- Cd6TiO8 (Fm-3m): SevenNet-0 (machine-learned potential) bulk modulus B 125 GPa
- SrSn2Te3 (P-3m1): LDA bulk modulus B 47 GPa
- MgPd2Ag (P4/mmm): PBEsol bulk modulus B 133 GPa
- PuB6 (plutonium hexaboride) (P4/mmm): SevenNet-l3i5 (machine-learned potential) bulk modulus B 202 GPa
- IrSi2 (Fm-3m): WC bulk modulus B 191 GPa
- HgBe3S3Te (R3m): PET-OMat-S (machine-learned potential) bulk modulus B 47 GPa
- InLaAu2Zn2 (C2/m): HSE06 bulk modulus B 78 GPa
- Ca2CoPt3 (C2/m): PBEsol bulk modulus B 136 GPa
- SrBi4O6Br2 (I4/mmm): HSE06+D3(BJ) bulk modulus B 57 GPa
- CoWAs2 (P63/mmc): HSE12s bulk modulus B 188 GPa
- KLuO2 (P63/mmc), at 10 GPa: r2SCAN bulk modulus B 139 GPa
- CaYSe2 (R-3m): r2SCAN bulk modulus B 67 GPa
- RuCo4Al5 (P4/mmm): HSE06 bulk modulus B 204 GPa
- Cd5Se4Te (R3m): Stillinger-Weber (force field) bulk modulus B 50 GPa
- TiSe2 (P63/mmc): rev-vdW-DF2 bulk modulus B 40 GPa
- SrAuCu4 (P-6m2): PET-OMat-S (machine-learned potential) bulk modulus B 83 GPa